With HSE, we obtain for CdGe$_{2}$O$_{5}$ (P$\bar{1}$) a calculated band gap of 3.69 eV.
With r²SCAN, we obtain for ZnV2O4 (Fd-3m) (remark: the magnetic order is undecided) a largest atomic moment of 1.44 μB and a magnetisation of 0.00 T. In the lab, it shows an ordered moment of 0.8 μB (for V).
With perturbation theory (r2SCAN), we obtain for ordered Mg$_{0.8}$Cd$_{0.2}$Se (Cmc2$_{1}$) (temperature: 900, bands: hse06, carriers: electrons, doping: 19) an electronic permittivity, as AMSET was given it of 4.6.
With HSE, we obtain for Sr$_{2}$PdO$_{3}$ (C2/c) a calculated least direct gap of 2.46 eV and a calculated band gap with spin-orbit coupling of 2.30 eV.